With WC, we obtain for ZnTa2O6 in P42/mnm (remark: doubtful: it includes the strain energy of another functional's geometry) an energy of formation of -2.6 eV per atom.
With r²SCAN+rVV10, we obtain for Na2NiO2 in R-3m (remark: doubtful: it includes the strain energy of another functional's geometry) an energy of formation of -1.2 eV per atom.
With WC, we obtain for Ba2Cu2HfSe5 in C2/m, no. 12 (remark: doubtful: it includes the strain energy of another functional's geometry) an energy of formation of -1.3 eV per atom.
Calculations on InAl4AsSb4 in R3m with SCAN (remark: doubtful: it includes the strain energy of another functional's geometry) yield an energy of formation of -0.2 eV per atom.
Calculations on Ba6Sr2MgCa3 in Imm2, no. 44 with optB88-vdW (remark: doubtful: it includes the strain energy of another functional's geometry) yield an energy of formation of 0.0 eV per atom.
Calculations on half-Heusler LaPtBi in F-43m with PET-OMAD-S (machine-learned potential) yield an energy of formation of -1.0 eV per atom.
With LDA, we obtain for YGaF6 in Fm-3m, no. 225 (remark: doubtful: it includes the strain energy of another functional's geometry) an energy of formation of -3.6 eV per atom.
Calculations on ordered Ga0.4Al0.6Sb in R3m, no. 160 with r²SCAN yield an energy of formation of -0.3 eV per atom.
With MACE-MPA-0 (machine-learned potential), we obtain for SrSi4O9 in C2, no. 5 an energy of formation of -3.0 eV per atom.
Calculations on Cs2TeS2 in Cmc21, no. 36 with PBEsol yield an energy of formation of -0.9 eV per atom.
Calculations on ordered Cs0.5Rb0.5K0.25Na0.75S in Fmm2, no. 42 with r²SCAN yield an energy of formation of -1.3 eV per atom.
With HSE06, we obtain for NbWMoC3 in Amm2, no. 38 an energy of formation of -0.2 eV per atom.
Calculations on ordered PbSnSe1.5Te0.5 in Cm, no. 8 with r²SCAN yield an energy of formation of -0.5 eV per atom.
With PBEsol, we obtain for barium aluminum niobate (Ba2AlNbO6) in P4/mmm, no. 123 an energy of formation of -3.1 eV per atom.
With PBEsol, we obtain for MgCdZn2Se4 in P3m1 an energy of formation of -0.8 eV per atom.
Calculations on ordered Mg0.2Cd0.8Te in Imm2, no. 44 with r²SCAN+D3(BJ) (remark: doubtful: it includes the strain energy of another functional's geometry) yield an energy of formation of -0.6 eV per atom.